Simulation summary

When the H_i–Vac_Mo pair in molybdenite (MoS2) (No. 194) (2H polytype, at the measured lattice, charge -3) is calculated with DFT (r2SCAN) (remark: such values missed their lab check, which had only other elements; an unsure alignment), the initial-state S 2p core-level binding energy shift relative to the pristine crystal for an atom 0.5 Å from the defect center is -0.78 eV, the average change in molybdenum 3d binding energy from its perfect-crystal value for 2 atoms 2.5 Å from the defect center (initial-state approximation) is -1.25 eV, the initial-state S 2p core-level binding energy shift relative to the pristine crystal for an atom 2.7 Å from the defect center is -1.86 eV, the average change in sulfur 2p binding energy from its perfect-crystal value for 2 atoms 2.8 Å from the defect center (initial-state approximation) is -2.06 eV, the average change in sulfur 2p binding energy from its perfect-crystal value for 2 atoms 3.6 Å from the defect center (initial-state approximation) is -0.92 eV and the average change in molybdenum 3d binding energy from its perfect-crystal value for 2 atoms 3.7 Å from the defect center (initial-state approximation) is -1.37 eV.